First-principles data

DFT-PBE predicts that intermetallic Mn2HgSn (Pmmm, orthorhombic) (+4.5% (100) biaxial strain, out-of-plane dimension fixed) has a nearest-neighbor distance averaged over all atoms of 2.977 Å, a d_min(Sn–first shell) of 2.974 Å and a longest Sn–neighbour distance in the first coordination sphere of 3.202 Å.

DFT-PBEsol predicts that a 2D form of TaSnSe4 (tantalum tin selenide) has a nearest-neighbor distance averaged over all atoms of 2.611 Å, a thickness d from the bottommost to the topmost atom of 3.386 Å, a lattice parameter a of 3.499 Å, a cell parameter along the b axis of 6.605 Å and an avg. NN distance at the Sn site (6 neighbors) of 2.840 Å.

DFT-PBEsol gives tetragonal scheelite VBiO4 (I41/a, tetragonal) (+1.5% [110] uniaxial strain, lateral dimensions fixed) a nearest-neighbor distance averaged over all atoms of 1.847 Å, a d_min(Bi–first shell) of 2.429 Å and a longest Bi–neighbour distance in the first coordination sphere of 2.478 Å.

DFT-PBEsol gives Mg2OsH6 (magnesium osmium hydride) (Fm-3m, cubic) (+2% (111) biaxial strain, out-of-plane dimension fixed) a nearest-neighbor distance averaged over all atoms of 1.844 Å, a d_min(H–first shell) of 1.699 Å and a longest H–neighbour distance in the first coordination sphere of 1.699 Å.

DFT-PBEsol gives a 2D form of SiS2 (lattice parameters set to GeS2 values) a nearest-neighbor distance averaged over all atoms of 2.180 Å, a thickness d from the bottommost to the topmost atom of 2.650 Å and an avg. NN distance at the Si site (4 neighbors) of 2.180 Å.

rev-vdW-DF2 predicts that Ga3B3N4As2 (P-6m2, hexagonal) (lattice parameters set to Ga3B3N4P2 values) has a nearest-neighbor distance averaged over all atoms of 1.860 Å and an avg. NN distance at the As site (3 neighbors) of 1.860 Å.

DFT-PBE gives intermetallic Mn2AuZn (P4/mmm, tetragonal) (+2.25% [110] uniaxial strain, lateral dimensions fixed) (remark: not the ground state) a nearest-neighbor distance averaged over all atoms of 2.694 Å, a d_min(Au–first shell) of 2.757 Å and a longest Au–neighbour distance in the first coordination sphere of 3.207 Å.

PBE+D3(BJ) gives ZrPt2S5Se (P3m1, trigonal) (lattice parameters set to Hf2ZrS5Se values) a nearest-neighbor distance averaged over all atoms of 2.472 Å and an avg. NN distance at the Pt site (6 neighbors) of 2.435 Å.

DFT-PBEsol gives ordered TiSi0.5Ge0.5 (Pmmm, orthorhombic) (+1.5% (001) biaxial strain, out-of-plane dimension fixed) a nearest-neighbor distance averaged over all atoms of 2.657 Å, a d_min(Si–first shell) of 2.657 Å and a longest Si–neighbour distance in the first coordination sphere of 2.896 Å.

PBE+D3(BJ) predicts that Mo2W2S5Se3 (Cm, monoclinic) (sheared by +2.25% between the [001] and [010] axes) has a nearest-neighbor distance averaged over all atoms of 2.428 Å, a d_min(Mo–first shell) of 2.398 Å and a longest Mo–neighbour distance in the first coordination sphere of 2.531 Å.

DFT-PBE gives sinoite (Si2N2O) (+1% [001] uniaxial strain, lateral dimensions fixed) a nearest-neighbor distance averaged over all atoms of 1.680 Å, a d_min(O–first shell) of 1.640 Å and a longest O–neighbour distance in the first coordination sphere of 1.640 Å.

PBE+D3(BJ) gives Ca2O (R-3m) (on the lattice of Ca2N) a nearest-neighbor distance averaged over all atoms of 2.498 Å and an avg. NN distance at the O site (6 neighbors) of 2.498 Å.